Calculations on gaseous AlF (10 Pa in 100 Pa of N2) with unimolecular rate theory on PBE0-D3(BJ) (remark: the same calculation in ωB97M-V missed its lab check on main-group rates) yield a log10(k<sub>max</sub> / s⁻¹) for total one-step unimolecular decomposition at 100 °C, with k<sub>max</sub> an upper bound of -83.4, a log10(k<sub>max</sub> / s⁻¹) for total one-step unimolecular decomposition at 200 °C, with k<sub>max</sub> an upper bound of -64.4, a log10(k<sub>max</sub> / s⁻¹) for total one-step unimolecular decomposition at 300 °C, with k<sub>max</sub> an upper bound of -52.0 and a log10(k<sub>max</sub> / s⁻¹) for total one-step unimolecular decomposition at 400 °C, with k<sub>max</sub> an upper bound of -43.2.
With unimolecular rate theory on r²SCAN-D4//PBE0-D3(BJ), we obtain for gaseous C2H6 (10 Pa in 100 Pa of N2) (remark: the same calculation in ωB97M-V missed its lab check on main-group rates; faster routes may be missing) a log10(k<sub>max</sub> / s⁻¹) for total one-step unimolecular decomposition at 100 °C, with k<sub>max</sub> an upper bound of -30.7, a log10(k<sub>max</sub> / s⁻¹) for total one-step unimolecular decomposition at 200 °C, with k<sub>max</sub> an upper bound of -20.9, a log10(k<sub>max</sub> / s⁻¹) for total one-step unimolecular decomposition at 300 °C, with k<sub>max</sub> an upper bound of -14.6, a log10(k<sub>max</sub> / s⁻¹) for total one-step unimolecular decomposition at 400 °C, with k<sub>max</sub> an upper bound of -10.2 and a lower bound on decomposition temperature T<sub>dec</sub>, defined by a total one-step unimolecular rate of 0.01 s⁻¹ of 745 °C.
With unimolecular rate theory on CCSD(T)//PBE0-D3(BJ), we obtain for gaseous Nb(CH3)3Cl2 (10 Pa in 100 Pa of N2) (remark: the same calculation in ωB97M-V missed its lab check on main-group rates; faster routes may be missing) a log10(k<sub>max</sub> / s⁻¹) for total one-step unimolecular decomposition at 100 °C, with k<sub>max</sub> an upper bound of -6.3, a log10(k<sub>max</sub> / s⁻¹) for total one-step unimolecular decomposition at 200 °C, with k<sub>max</sub> an upper bound of -1.9, a log10(k<sub>max</sub> / s⁻¹) for total one-step unimolecular decomposition at 300 °C, with k<sub>max</sub> an upper bound of 1.4, a log10(k<sub>max</sub> / s⁻¹) for total one-step unimolecular decomposition at 400 °C, with k<sub>max</sub> an upper bound of 3.7 and a lower bound on decomposition temperature T<sub>dec</sub>, defined by a total one-step unimolecular rate of 0.01 s⁻¹ of 200 °C.
With unimolecular rate theory on ωB97M(2)//PBE0-D3(BJ), we obtain for gaseous CH2CCO (10 Pa in 100 Pa of N2) (remark: the same calculation in ωB97M-V missed its lab check on main-group rates; faster routes may be missing) a log10(k<sub>max</sub> / s⁻¹) for total one-step unimolecular decomposition at 100 °C, with k<sub>max</sub> an upper bound of -9.7, a log10(k<sub>max</sub> / s⁻¹) for total one-step unimolecular decomposition at 200 °C, with k<sub>max</sub> an upper bound of -5.1, a log10(k<sub>max</sub> / s⁻¹) for total one-step unimolecular decomposition at 300 °C, with k<sub>max</sub> an upper bound of -2.2, a log10(k<sub>max</sub> / s⁻¹) for total one-step unimolecular decomposition at 400 °C, with k<sub>max</sub> an upper bound of -0.2 and a lower bound on decomposition temperature T<sub>dec</sub>, defined by a total one-step unimolecular rate of 0.01 s⁻¹ of 310 °C.
Calculations on gaseous MoOI2 (10 Pa in 100 Pa of N2) with unimolecular rate theory on PBE0-D3(BJ) (remark: the same calculation in ωB97M-V missed its lab check on main-group rates) yield a log10(k<sub>max</sub> / s⁻¹) for total one-step unimolecular decomposition at 100 °C, with k<sub>max</sub> an upper bound of -28.5, a log10(k<sub>max</sub> / s⁻¹) for total one-step unimolecular decomposition at 200 °C, with k<sub>max</sub> an upper bound of -20.0, a log10(k<sub>max</sub> / s⁻¹) for total one-step unimolecular decomposition at 300 °C, with k<sub>max</sub> an upper bound of -14.5 and a log10(k<sub>max</sub> / s⁻¹) for total one-step unimolecular decomposition at 400 °C, with k<sub>max</sub> an upper bound of -10.7.
With unimolecular rate theory on ωB97M(2)//PBE0-D3(BJ), we obtain for gaseous MoOCl (10 Pa in 100 Pa of N2) (remark: the same calculation in ωB97M-V missed its lab check on main-group rates) a log10(k<sub>max</sub> / s⁻¹) for total one-step unimolecular decomposition at 100 °C, with k<sub>max</sub> an upper bound of -55.3, a log10(k<sub>max</sub> / s⁻¹) for total one-step unimolecular decomposition at 200 °C, with k<sub>max</sub> an upper bound of -41.6, a log10(k<sub>max</sub> / s⁻¹) for total one-step unimolecular decomposition at 300 °C, with k<sub>max</sub> an upper bound of -32.7 and a log10(k<sub>max</sub> / s⁻¹) for total one-step unimolecular decomposition at 400 °C, with k<sub>max</sub> an upper bound of -26.4.
Calculations on gaseous TiI3 (10 Pa in 100 Pa of N2) with unimolecular rate theory on PBE0-D3(BJ) (remark: the same calculation in ωB97M-V missed its lab check on main-group rates) yield a log10(k<sub>max</sub> / s⁻¹) for total one-step unimolecular decomposition at 100 °C, with k<sub>max</sub> an upper bound of -24.8, a log10(k<sub>max</sub> / s⁻¹) for total one-step unimolecular decomposition at 200 °C, with k<sub>max</sub> an upper bound of -17.0, a log10(k<sub>max</sub> / s⁻¹) for total one-step unimolecular decomposition at 300 °C, with k<sub>max</sub> an upper bound of -12.0, a log10(k<sub>max</sub> / s⁻¹) for total one-step unimolecular decomposition at 400 °C, with k<sub>max</sub> an upper bound of -8.6 and a lower bound on decomposition temperature T<sub>dec</sub>, defined by a total one-step unimolecular rate of 0.01 s⁻¹ of 760 °C.
With unimolecular rate theory on ωB97M(2)//PBE0-D3(BJ), we obtain for gaseous NbI3 (10 Pa in 100 Pa of N2) (remark: the same calculation in ωB97M-V missed its lab check on main-group rates) a log10(k<sub>max</sub> / s⁻¹) for total one-step unimolecular decomposition at 100 °C, with k<sub>max</sub> an upper bound of -25.7, a log10(k<sub>max</sub> / s⁻¹) for total one-step unimolecular decomposition at 200 °C, with k<sub>max</sub> an upper bound of -17.7, a log10(k<sub>max</sub> / s⁻¹) for total one-step unimolecular decomposition at 300 °C, with k<sub>max</sub> an upper bound of -12.6, a log10(k<sub>max</sub> / s⁻¹) for total one-step unimolecular decomposition at 400 °C, with k<sub>max</sub> an upper bound of -9.1 and a lower bound on decomposition temperature T<sub>dec</sub>, defined by a total one-step unimolecular rate of 0.01 s⁻¹ of 785 °C.
Calculations on gaseous Mo(CO)6 (10 Pa in 100 Pa of N2) with unimolecular rate theory on ωB97M-V//PBE0-D3(BJ) (remark: this method missed its lab check on main-group rates) yield a log10(k<sub>max</sub> / s⁻¹) for total one-step unimolecular decomposition at 100 °C, with k<sub>max</sub> an upper bound of -2.9, a log10(k<sub>max</sub> / s⁻¹) for total one-step unimolecular decomposition at 200 °C, with k<sub>max</sub> an upper bound of 1.6, a log10(k<sub>max</sub> / s⁻¹) for total one-step unimolecular decomposition at 300 °C, with k<sub>max</sub> an upper bound of 4.4, a log10(k<sub>max</sub> / s⁻¹) for total one-step unimolecular decomposition at 400 °C, with k<sub>max</sub> an upper bound of 5.6 and a lower bound on decomposition temperature T<sub>dec</sub>, defined by a total one-step unimolecular rate of 0.01 s⁻¹ of 115 °C.
With unimolecular rate theory on PBE0-D3(BJ), we obtain for gaseous cyclo[C(CH3)(SiCl3)CHCHCHCH] (10 Pa in 100 Pa of N2) (remark: the same calculation in ωB97M-V missed its lab check on main-group rates; faster routes may be missing) a log10(k<sub>max</sub> / s⁻¹) for total one-step unimolecular decomposition at 100 °C, with k<sub>max</sub> an upper bound of -18.7, a log10(k<sub>max</sub> / s⁻¹) for total one-step unimolecular decomposition at 200 °C, with k<sub>max</sub> an upper bound of -10.4, a log10(k<sub>max</sub> / s⁻¹) for total one-step unimolecular decomposition at 300 °C, with k<sub>max</sub> an upper bound of -5.0, a log10(k<sub>max</sub> / s⁻¹) for total one-step unimolecular decomposition at 400 °C, with k<sub>max</sub> an upper bound of -1.3 and a lower bound on decomposition temperature T<sub>dec</sub>, defined by a total one-step unimolecular rate of 0.01 s⁻¹ of 380 °C.
With unimolecular rate theory on ωB97M-V//PBE0-D3(BJ), we obtain for gaseous NiCp(NO) (10 Pa in 100 Pa of N2) (remark: this method missed its lab check on main-group rates; spin-contaminated) a log10(k<sub>max</sub> / s⁻¹) for total one-step unimolecular decomposition at 100 °C, with k<sub>max</sub> an upper bound of -12.1, a log10(k<sub>max</sub> / s⁻¹) for total one-step unimolecular decomposition at 200 °C, with k<sub>max</sub> an upper bound of -5.5, a log10(k<sub>max</sub> / s⁻¹) for total one-step unimolecular decomposition at 300 °C, with k<sub>max</sub> an upper bound of -1.3, a log10(k<sub>max</sub> / s⁻¹) for total one-step unimolecular decomposition at 400 °C, with k<sub>max</sub> an upper bound of 1.3 and a lower bound on decomposition temperature T<sub>dec</sub>, defined by a total one-step unimolecular rate of 0.01 s⁻¹ of 280 °C.
With unimolecular rate theory on PBE0-D3(BJ), we obtain for gaseous CH3CHCCCH2 (10 Pa in 100 Pa of N2) (remark: the same calculation in ωB97M-V missed its lab check on main-group rates; faster routes may be missing) a log10(k<sub>max</sub> / s⁻¹) for total one-step unimolecular decomposition at 100 °C, with k<sub>max</sub> an upper bound of -27.1, a log10(k<sub>max</sub> / s⁻¹) for total one-step unimolecular decomposition at 200 °C, with k<sub>max</sub> an upper bound of -17.8, a log10(k<sub>max</sub> / s⁻¹) for total one-step unimolecular decomposition at 300 °C, with k<sub>max</sub> an upper bound of -11.7, a log10(k<sub>max</sub> / s⁻¹) for total one-step unimolecular decomposition at 400 °C, with k<sub>max</sub> an upper bound of -7.4 and a lower bound on decomposition temperature T<sub>dec</sub>, defined by a total one-step unimolecular rate of 0.01 s⁻¹ of 585 °C.
Calculations on gaseous Mo((CH3)3CN)2Cl2 (10 Pa in 100 Pa of N2) with unimolecular rate theory on ωB97M-V//PBE0-D3(BJ) (remark: this method missed its lab check on main-group rates) yield a log10(k<sub>max</sub> / s⁻¹) for total one-step unimolecular decomposition at 100 °C, with k<sub>max</sub> an upper bound of -14.7, a log10(k<sub>max</sub> / s⁻¹) for total one-step unimolecular decomposition at 200 °C, with k<sub>max</sub> an upper bound of -7.4, a log10(k<sub>max</sub> / s⁻¹) for total one-step unimolecular decomposition at 300 °C, with k<sub>max</sub> an upper bound of -2.6, a log10(k<sub>max</sub> / s⁻¹) for total one-step unimolecular decomposition at 400 °C, with k<sub>max</sub> an upper bound of 0.8 and a lower bound on decomposition temperature T<sub>dec</sub>, defined by a total one-step unimolecular rate of 0.01 s⁻¹ of 315 °C.
With unimolecular rate theory on ωB97M-V//PBE0-D3(BJ), we obtain for gaseous SiI2(CH3)2 (10 Pa in 100 Pa of N2) (remark: this method missed its lab check on main-group rates; faster routes may be missing) a log10(k<sub>max</sub> / s⁻¹) for total one-step unimolecular decomposition at 100 °C, with k<sub>max</sub> an upper bound of -26.7, a log10(k<sub>max</sub> / s⁻¹) for total one-step unimolecular decomposition at 200 °C, with k<sub>max</sub> an upper bound of -17.4, a log10(k<sub>max</sub> / s⁻¹) for total one-step unimolecular decomposition at 300 °C, with k<sub>max</sub> an upper bound of -11.4, a log10(k<sub>max</sub> / s⁻¹) for total one-step unimolecular decomposition at 400 °C, with k<sub>max</sub> an upper bound of -7.1 and a lower bound on decomposition temperature T<sub>dec</sub>, defined by a total one-step unimolecular rate of 0.01 s⁻¹ of 580 °C.
With unimolecular rate theory on ωB97M-V//PBE0-D3(BJ), we obtain for gaseous IrO3 (10 Pa in 100 Pa of N2) (remark: this method missed its lab check on main-group rates; spin-contaminated) a log10(k<sub>max</sub> / s⁻¹) for total one-step unimolecular decomposition at 100 °C, with k<sub>max</sub> an upper bound of -40.4, a log10(k<sub>max</sub> / s⁻¹) for total one-step unimolecular decomposition at 200 °C, with k<sub>max</sub> an upper bound of -29.2, a log10(k<sub>max</sub> / s⁻¹) for total one-step unimolecular decomposition at 300 °C, with k<sub>max</sub> an upper bound of -22.1 and a log10(k<sub>max</sub> / s⁻¹) for total one-step unimolecular decomposition at 400 °C, with k<sub>max</sub> an upper bound of -17.0.
Calculations on gaseous MoHCp(CO)3 (10 Pa in 100 Pa of N2) with unimolecular rate theory on r²SCAN-D4//PBE0-D3(BJ) (remark: the same calculation in ωB97M-V missed its lab check on main-group rates; a ground state's spin is unsure) yield a log10(k<sub>max</sub> / s⁻¹) for total one-step unimolecular decomposition at 100 °C, with k<sub>max</sub> an upper bound of -15.1, a log10(k<sub>max</sub> / s⁻¹) for total one-step unimolecular decomposition at 200 °C, with k<sub>max</sub> an upper bound of -8.1, a log10(k<sub>max</sub> / s⁻¹) for total one-step unimolecular decomposition at 300 °C, with k<sub>max</sub> an upper bound of -3.6, a log10(k<sub>max</sub> / s⁻¹) for total one-step unimolecular decomposition at 400 °C, with k<sub>max</sub> an upper bound of -0.4 and a lower bound on decomposition temperature T<sub>dec</sub>, defined by a total one-step unimolecular rate of 0.01 s⁻¹ of 345 °C.
With unimolecular rate theory on CCSD(T)//PBE0-D3(BJ), we obtain for gaseous Ru(C6H6)(chd) (10 Pa in 100 Pa of N2, chd: 1,3-cyclohexadiene) (remark: the same calculation in ωB97M-V missed its lab check on main-group rates; faster routes may be missing) a log10(k<sub>max</sub> / s⁻¹) for total one-step unimolecular decomposition at 100 °C, with k<sub>max</sub> an upper bound of -27.4, a log10(k<sub>max</sub> / s⁻¹) for total one-step unimolecular decomposition at 200 °C, with k<sub>max</sub> an upper bound of -17.6, a log10(k<sub>max</sub> / s⁻¹) for total one-step unimolecular decomposition at 300 °C, with k<sub>max</sub> an upper bound of -11.3, a log10(k<sub>max</sub> / s⁻¹) for total one-step unimolecular decomposition at 400 °C, with k<sub>max</sub> an upper bound of -6.8 and a lower bound on decomposition temperature T<sub>dec</sub>, defined by a total one-step unimolecular rate of 0.01 s⁻¹ of 560 °C.
Calculations on gaseous Rh(EtCp)(chd) (10 Pa in 100 Pa of N2, chd: 1,3-cyclohexadiene) with unimolecular rate theory on ωB97M(2)//PBE0-D3(BJ) (remark: the same calculation in ωB97M-V missed its lab check on main-group rates; faster routes may be missing; the fastest channel needs a change of spin, so may be far slower) yield a log10(k<sub>max</sub> / s⁻¹) for total one-step unimolecular decomposition at 100 °C, with k<sub>max</sub> an upper bound of -31.4, a log10(k<sub>max</sub> / s⁻¹) for total one-step unimolecular decomposition at 200 °C, with k<sub>max</sub> an upper bound of -20.3, a log10(k<sub>max</sub> / s⁻¹) for total one-step unimolecular decomposition at 300 °C, with k<sub>max</sub> an upper bound of -13.0, a log10(k<sub>max</sub> / s⁻¹) for total one-step unimolecular decomposition at 400 °C, with k<sub>max</sub> an upper bound of -7.9 and a lower bound on decomposition temperature T<sub>dec</sub>, defined by a total one-step unimolecular rate of 0.01 s⁻¹ of 575 °C.
With unimolecular rate theory on ωB97M(2)//PBE0-D3(BJ), we obtain for gaseous SiF4 (10 Pa in 100 Pa of N2) (remark: the same calculation in ωB97M-V missed its lab check on main-group rates) a log10(k<sub>max</sub> / s⁻¹) for total one-step unimolecular decomposition at 100 °C, with k<sub>max</sub> an upper bound of -76.6, a log10(k<sub>max</sub> / s⁻¹) for total one-step unimolecular decomposition at 200 °C, with k<sub>max</sub> an upper bound of -56.8, a log10(k<sub>max</sub> / s⁻¹) for total one-step unimolecular decomposition at 300 °C, with k<sub>max</sub> an upper bound of -44.1 and a log10(k<sub>max</sub> / s⁻¹) for total one-step unimolecular decomposition at 400 °C, with k<sub>max</sub> an upper bound of -35.3.
With unimolecular rate theory on CCSD(T)//PBE0-D3(BJ), we obtain for gaseous HfF3 (10 Pa in 100 Pa of N2) (remark: the same calculation in ωB97M-V missed its lab check on main-group rates) a log10(k<sub>max</sub> / s⁻¹) for total one-step unimolecular decomposition at 100 °C, with k<sub>max</sub> an upper bound of -74.6, a log10(k<sub>max</sub> / s⁻¹) for total one-step unimolecular decomposition at 200 °C, with k<sub>max</sub> an upper bound of -56.0, a log10(k<sub>max</sub> / s⁻¹) for total one-step unimolecular decomposition at 300 °C, with k<sub>max</sub> an upper bound of -43.9 and a log10(k<sub>max</sub> / s⁻¹) for total one-step unimolecular decomposition at 400 °C, with k<sub>max</sub> an upper bound of -35.5.
Calculations on gaseous CoO (10 Pa in 100 Pa of N2) with unimolecular rate theory on CCSD(T)//PBE0-D3(BJ) (remark: the same calculation in ωB97M-V missed its lab check on main-group rates; a large T1 diagnostic; the program warned about an electronic state) yield a log10(k<sub>max</sub> / s⁻¹) for total one-step unimolecular decomposition at 100 °C, with k<sub>max</sub> an upper bound of -45.2, a log10(k<sub>max</sub> / s⁻¹) for total one-step unimolecular decomposition at 200 °C, with k<sub>max</sub> an upper bound of -34.2, a log10(k<sub>max</sub> / s⁻¹) for total one-step unimolecular decomposition at 300 °C, with k<sub>max</sub> an upper bound of -27.1 and a log10(k<sub>max</sub> / s⁻¹) for total one-step unimolecular decomposition at 400 °C, with k<sub>max</sub> an upper bound of -22.1.
With unimolecular rate theory on ωB97M(2)//PBE0-D3(BJ), we obtain for gaseous Al(MeCp) (10 Pa in 100 Pa of N2) (remark: the same calculation in ωB97M-V missed its lab check on main-group rates) a log10(k<sub>max</sub> / s⁻¹) for total one-step unimolecular decomposition at 100 °C, with k<sub>max</sub> an upper bound of -37.6, a log10(k<sub>max</sub> / s⁻¹) for total one-step unimolecular decomposition at 200 °C, with k<sub>max</sub> an upper bound of -26.0, a log10(k<sub>max</sub> / s⁻¹) for total one-step unimolecular decomposition at 300 °C, with k<sub>max</sub> an upper bound of -18.4, a log10(k<sub>max</sub> / s⁻¹) for total one-step unimolecular decomposition at 400 °C, with k<sub>max</sub> an upper bound of -13.1 and a lower bound on decomposition temperature T<sub>dec</sub>, defined by a total one-step unimolecular rate of 0.01 s⁻¹ of 785 °C.
Calculations on gaseous Al(iPr-amd)I2 (10 Pa in 100 Pa of N2, iPr-amd: N,N'-diisopropylacetamidinate) with unimolecular rate theory on ωB97M-V//PBE0-D3(BJ) (remark: this method missed its lab check on main-group rates) yield a log10(k<sub>max</sub> / s⁻¹) for total one-step unimolecular decomposition at 100 °C, with k<sub>max</sub> an upper bound of -22.9, a log10(k<sub>max</sub> / s⁻¹) for total one-step unimolecular decomposition at 200 °C, with k<sub>max</sub> an upper bound of -14.2, a log10(k<sub>max</sub> / s⁻¹) for total one-step unimolecular decomposition at 300 °C, with k<sub>max</sub> an upper bound of -8.0, a log10(k<sub>max</sub> / s⁻¹) for total one-step unimolecular decomposition at 400 °C, with k<sub>max</sub> an upper bound of -3.7 and a lower bound on decomposition temperature T<sub>dec</sub>, defined by a total one-step unimolecular rate of 0.01 s⁻¹ of 450 °C.
Calculations on gaseous MoO2I (10 Pa in 100 Pa of N2) with unimolecular rate theory on PBE0-D3(BJ) (remark: the same calculation in ωB97M-V missed its lab check on main-group rates) yield a log10(k<sub>max</sub> / s⁻¹) for total one-step unimolecular decomposition at 100 °C, with k<sub>max</sub> an upper bound of -29.8, a log10(k<sub>max</sub> / s⁻¹) for total one-step unimolecular decomposition at 200 °C, with k<sub>max</sub> an upper bound of -21.0, a log10(k<sub>max</sub> / s⁻¹) for total one-step unimolecular decomposition at 300 °C, with k<sub>max</sub> an upper bound of -15.3 and a log10(k<sub>max</sub> / s⁻¹) for total one-step unimolecular decomposition at 400 °C, with k<sub>max</sub> an upper bound of -11.4.